DFT results

| formula | space group | case | functional | remark | result |
|---|---|---|---|---|---|
| TaPt(001) surface | Pmma | 9.9 Å slab | HSE | - | density of states within about 0.2 eV of the Fermi level 0.598 states/eV per atom |
| CaAgGe₂(010) surface | Pnma | 10.8 Å slab | r²SCAN | - | density of states within about 0.2 eV of the Fermi level 0.368 states/eV per atom |
| ScPt2Zn | I-4m2 | - | GGA-PBEsol | - | density of states within about 0.2 eV of the Fermi level 0.335 states/eV per atom; mean Fermi velocity 5.785 10⁵ m/s; shear modulus (Hill average) 55.32 GPa; Young's modulus (Hill average) 150.2 GPa; elastic constant C11 229.0 GPa; elastic constant C12 168.6 GPa |
| AgAuPdSn | F-43m | (110) surface, 4.6 Å film | r²SCAN+rVV10 | doubtful | density of states within about 0.2 eV of the Fermi level 0.442 states/eV per atom |
| AgAl₇ | R3̄m | - | HSE | - | density of states within about 0.2 eV of the Fermi level 0.326 states/eV per atom |
| Zr₂NiZn₃(101̄0) surface | P6₃/mmc | 13.2 Å slab | r²SCAN | - | density of states within about 0.2 eV of the Fermi level 0.906 states/eV per atom |
| Sr₂CaAg₆ | P6/mmm | - | SCAN+rVV10 | - | density of states within about 0.2 eV of the Fermi level 0.344 states/eV per atom |
| Sr₃Pt₄Ge₂(001) surface | C2/m | 8.5 Å slab | r²SCAN | - | density of states within about 0.2 eV of the Fermi level 0.494 states/eV per atom |